{"formula": "B2 HfRu", "case": "(111) surface, a half-occupied layer of Ru termination above Hf", "xc": "r2SCAN meta-GGA", "surface energy σ [J/m2]": 2.87}
{"formula": "orthorhombic yttrium trifluoride", "case": "migration of the Fe interstitial, net charge 0, unpaired electrons: 2", "xc": "CCSD(T) embedded in RPA+", "remark": "The lowest form's or the saddle's largest moves, in the smaller cell and then in HSE06, add up to over 0.8 Å, so HSE06's value is less sure; The program warned of embedding_open_shell_cut; this method missed its lab check", "activation energy for migration along [0 1 0] [eV]": 0.19}